Computed values

Task: estimate the the study of doping limits (r2SCAN, against HSE06's band edges) result for AgHg2GaSe4 (I-4).
Answer: VBM-referenced Fermi energy at the hole-doping limit 0.36 eV and n-type dopability limit below the conduction-band minimum (CBM) -0.49 eV

Task: estimate the DFT-HSE06 result for Ca2AuBi (Fm-3m) (remark: without spin-orbit coupling).
Answer: calculated bandgap energy 0.00 eV

Q: What does DFT-r2SCAN give for TlBa2LaHf4O12 (Pm)?
A: The mean atomic volume is 14.2 Å³ per atom.

Task: estimate the r2SCAN+rVV10 result for Ga3O4F (P-3).
Answer: volumetric mass density 6.03 g/cc, formation energy ΔEcp relative to the most competing phases 24 meV atom⁻¹ and crystal binding energy relative to isolated atoms 4.89 eV/atom

Task: estimate the DFT-r2SCAN result for the (010) surface plane of ZnMoSi2N4Cl2 (Pc).
Answer: specific surface energy 0.03 J m-2

Task: estimate the PBE0 result for AlCrTa2O8 (Cmm2).
Answer: magnetization M 0.00 μ_B/atom

Task: estimate the DFT-r2SCAN result for CoAl (Imma).
Answer: net transport spin polarization along the majority-spin direction 62 %, ħω_p (minimum over directions) 4.78 eV, highest Drude plasma frequency along any direction 6.30 eV, ρλ product 12.7 10⁻¹⁶ Ω m², (ρλ)_min (best transport axis) 10.5 10⁻¹⁶ Ω m² and highest ρλ among the transport axes 19.9 10⁻¹⁶ Ω m²

Task: estimate the DFT-r2SCAN result for the (001) surface plane of Ba4Pm2Cu5TaO14 (P4/mbm).
Answer: specific surface energy 1.36 J m-2

Task: estimate the DFT-HSE06 result for Zr4As2O13 (C2).
Answer: calculated min. direct gap 5.31 eV and calculated band gap including spin-orbit coupling 5.27 eV

Q: What does r2SCAN+U+rVV10 give for the (211) surface plane of NaCu3O4 (Pm-3n)?
A: The specific surface energy is 1.27 J m-2.

Q: What does DFT-r2SCAN give for CuAu (I4_1/amd)?
A: The ΔHf is -0.03 eV/atom.
Experimentally, CuAu (phase not stated) has a formation enthalpy of -4.46 kcal/mol, or -0.0967 eV/atom (298.15 K).

Task: estimate the DFT-r2SCAN result for MoCoB4 (Pmma).
Answer: rigidity modulus 190 GPa and elastic modulus (E) 460 GPa

Task: estimate the DFT-r2SCAN result for TaAu2 (I4/mmm).
Answer: magnetization M 0.00 μ_B/atom

Task: estimate the DFT-r2SCAN result for Sc2Hf4Ta2C7 (R-3m).
Answer: magnetization M 0.00 μ_B/atom

Task: estimate the r2SCAN+U result for FeAlO3 (C2/m).
Answer: bulk modulus K 176 GPa

Q: What does r2SCAN+rVV10 give for Ta3MoS8 (Pm)?
A: The mean atomic volume is 19.4 Å³ per atom.

Q: What does r2SCAN+U+rVV10 give for the (110) surface plane of Cu3O2(BO3) (P2_1/c)?
A: The specific surface energy is 0.93 J m-2.

Q: What does r2SCAN+rVV10 give for Na2TaNbTe4 (P-6m2)?
A: The volumetric mass density is 6.91 g/cc, the formation energy ΔEcp relative to the most competing phases is 26 meV atom⁻¹ and the crystal binding energy relative to isolated atoms is 4.12 eV/atom.

Task: estimate the DFT-r2SCAN result for the (010) surface plane of BaGdO2F (Imma).
Answer: specific surface energy 0.80 J m-2

Q: What does r2SCAN+rVV10 give for Al3BN4 (Cm)?
A: The ΔHf is -1.36 eV/atom.

Q: What does HSE06+D3 give for Sb2Se3 (Pnma)?
A: The magnetization M is 0.00 μ_B/atom.

Task: estimate the HSE06+D3 result for Mg2ScAl5Te5S6 (R-3m).
Answer: mean atomic volume 24.5 Å³ per atom

Q: What does r2SCAN+U+rVV10 give for Fe2Cr4O15 (C2)?
A: The ΔHf is -1.53 eV/atom.

Q: What does DFT-r2SCAN give for Sr3NiCu2 (Cmcm)?
A: The ΔHf is 0.00 eV/atom.

Q: What does DFT-r2SCAN give for Ra7H12Cl2 (P-6)?
A: The bulk modulus K is 30 GPa.

Task: estimate the DFT-r2SCAN result for CsK3 (P6_3/mmc) (remark: the magnetic order is undecided).
Answer: magnetization M 0.12 μ_B/atom

Q: What does r2SCAN+rVV10 give for Li4TaCu3P4 (P-43m)?
A: The mean atomic volume is 15.3 Å³ per atom.

Task: estimate the r2SCAN+rVV10 result for SrLaMgFeO6 (Cm).
Answer: ΔHf -2.79 eV/atom

Task: estimate the DD-r2SCANH with spin-orbit coupling result for Mg2TaN3 (C2/c).
Answer: calculated bandgap energy 3.15 eV

Q: What does DFT-r2SCAN give for Ti2Co (I4/mmm)?
A: The calculated bandgap energy is 0.00 eV.
In the lab, Ti2Co (Fd-3m) shows a band gap of 0 eV (a metal, no gap).

Q: What does r2SCAN+rVV10 give for the (0001) surface of LiNdSe2 (R-3m) (remark: 4f levels left out)?
A: The ionisation energy is 4.95 eV.

Task: estimate the r2SCAN+U ΔSCF, scaled to measurement result for La2Si3O9 (P6_3/m).
Answer: lowest Ce³⁺ 4f–5d absorption energy 3.28 eV and emission energy Eem of the 5d → 4f transition of Ce³⁺ 2.48 eV